{"compound": "CdAs", "space_group": "Pbca", "method": "r2SCAN+D4", "formation energy per atom [eV per atom]": -0.16}
{"compound": "BaNbO2N", "space_group": "P4mm", "method": "at 0 K, r2SCAN", "largest clamped electro-optic coefficient [pm/V]": 18.91, "largest n³r at constant strain [pm/V]": 236.4, "maximum clamped electro-optic figure of merit n³r/ε (ε along the field) [pm/V]": 7.64}
{"compound": "LiYAl6", "space_group": "Fm-3m", "method": "DFT-r2SCAN", "computed band gap [eV]": 0.00}
{"compound": "BeThN2", "space_group": "I-42d", "method": "DFT-HSE06", "computed smallest direct gap [eV]": 2.44}